Calculated properties

Formula; Symmetry; Functional; Lowest optical phonon frequency at Γ (imaginary shown as negative) [1/cm]
Pt3Se2; R32; DFT (PBEsol); 100.6